formula; symmetry; theory; net spin moment [μ_B/atom]
rhombohedral MgCr5TeSe7; R3m, rhombohedral; DFT-PBEsol; 1.14